DFT results

orthorhombic Ti2CuAlPt (Amm2, orthorhombic) was studied in PET-OMat-S (machine-learned potential), where its compression modulus equals 140 GPa.
hexagonal V2FePt6 (P-62m, hexagonal) was studied in SevenNet-0 (machine-learned potential) (remark: not the ground state), where its compression modulus equals 222 GPa.
orthorhombic FeCo2Ni5 (Cmmm, orthorhombic) was studied in MEAM (force field), where its compression modulus equals 196 GPa.
Within DFT (LDA), cubic Sc3AlN4 (P-43m, cubic) is found to have a compression modulus of 166 GPa.
Within MACE-MPA-0 (machine-learned potential), orthorhombic WMo2Ge4Si2 (Fmm2, orthorhombic) is found to have a compression modulus of 180 GPa.
monoclinic Sr2SnS3 (C2/c, monoclinic) was studied in DFT-PBEsol, where its compression modulus equals 50 GPa.
Sr2BaCa3N2Sb2 (Fmmm) was studied in DFT-PBEsol, where its compression modulus equals 54 GPa.
Within MACE-MPA-0 (machine-learned potential), tetragonal BaVNiAs2 (I-4m2, tetragonal) is found to have a compression modulus of 71 GPa.
orthorhombic BaSrPt2Te2 (Imm2, orthorhombic) was studied in DFT-PBEsol, where its compression modulus equals 66 GPa.
Within DFT-PBEsol, cubic Cr4Ru8BeSn3 (Pm-3m, cubic) (remark: not the ground state) is found to have a compression modulus of 240 GPa.
Within SevenNet-0 (machine-learned potential), orthorhombic Ba3ScAlO6 (Cmcm, orthorhombic) is found to have a compression modulus of 94 GPa.
tetragonal K5HBr4 (I4/mmm, tetragonal) was studied in PET-OMat-S+D3(BJ) (machine-learned potential), where its compression modulus equals 14 GPa.
Within DFT-PBEsol, B2 MoW is found to have a compression modulus of 302 GPa.
orthorhombic Zr2ZnC (Cmcm, orthorhombic) was studied in PET-OMAD-S (machine-learned potential), where its compression modulus equals 125 GPa.
Within DFT-r2SCAN, RbLiTe (P4/nmm) is found to have a compression modulus of 19 GPa.
rhombohedral BeZn3SeS3 (R3m, rhombohedral) was studied in PET-MAD-S 1.6 (machine-learned potential), where its compression modulus equals 75 GPa.